DFT results

wurtzite ZnO with 66.7% Mg on the cation sublattice, (0001)-oriented film at +1% biaxial strain, single Mg₃₂Zn₁₆O₄₈ special quasirandom structure / PBEsol (remark: not checked against measurements) / static dielectric constant perpendicular to c at fixed strain: 6.77 / static k value along c at fixed strain: 8.37
an isolated pair of neutral Ne and Cl atoms, lowest electronic state found, relative to the separate atoms / scalar-relativistic r2SCAN (remark: not checked against measurements) / energy relative to the separated atoms at R = 1.5 Å: 6.204 eV / energy relative to the separated atoms at R = 1.6 Å: 4.264 eV / energy relative to the separated atoms at R = 1.8 Å: 1.934 eV / energy relative to the separated atoms at R = 2 Å: 0.834 eV / energy relative to the separated atoms at R = 2.2 Å: 0.336 eV / energy relative to the separated atoms at R = 2.4 Å: 0.120 eV
IrH(PF₃)₃(ads) → Ir(PF₃)₃(ads) + H(ads) on Si-terminated IrSi(011) (axes b < a < c) / optB88-vdW//rev-vdW-DF2 (remark: the same calculation in rev-vdW-DF2 missed its lab check) / Ea from the adsorbed reactant: 0.02 eV
OH-terminated m-HfO₂(1̄11) (terminal OH: 2.3 nm⁻², bridging OH: 2.3 nm⁻²), N atom (bonded to 2 C and Hf; accepting an H bond from O; one of 2 alike) of intact adsorbed HfCp(NMe2)3, adsorbed at a surface density of 0.76 × 10¹⁴ per cm² / PBEsol ΔSCF on r2SCAN+rVV10 geometries (remark: not checked against measurements) / XPS N 1s chemical shift referenced to N bonded to 2 C and one Hf in gaseous tris(dimethylamido)cyclopentadienylhafnium: 0.11 eV
reaction Al(CH3CH(CH2)CH3)2(CH2CHCH2)* → Al(CH3CH(CH2)CH3)(CH2CHCH2)* + CH3CH(CH2)CH3* on Al/Rh-terminated RhAl(110) / rev-vdW-DF2 (remark: this method missed its lab check; a bond is so stretched that an adsorbate may be little more than its pieces; no saddle was found on the path) / maximum energy along the proposed reaction path, relative to the adsorbed reactant: 0.25 eV
the reaction CNH2* → NH2* + C* on Ru(10-15) / rev-vdW-DF2 (remark: not checked against measurements) / energy change of the surface reaction, each species adsorbed on its own: -0.60 eV
ruthenium aluminide (RuAl) (Pm3̄m), substitutional S on the Al site / r2SCAN (remark: not checked against measurements) / relative formation energy of S (most stable site = 0) under extreme Ru-rich conditions, at which a native defect forms at no energy cost: 0.00 eV / relative formation energy of S (most stable site = 0) under extreme Al-rich conditions, at which a native defect forms at no energy cost: 0.00 eV / E_f − E_f,min for S sites at mid-range chemical potentials: 0.00 eV
reaction Ti(Cp)* + H* → Ti* + CpH* on Si-terminated C49-TiSi2(021) (axes a < c < b) / harmonic transition-state theory on RPBE//rev-vdW-DF2 (remark: only an estimate, as no saddle converged) / common logarithm of the rate constant of the forward reaction in s⁻¹ per site, at 200 °C and unit coverages: -12.9 / common logarithm of the rate constant of the forward reaction in s⁻¹ per site, at 300 °C and unit coverages: -8.3 / common logarithm of the rate constant of the forward reaction in s⁻¹ per site, at 400 °C and unit coverages: -5.0 / log10 of the site-normalized backward rate constant in s⁻¹ at unit coverages, 300 °C: 11.8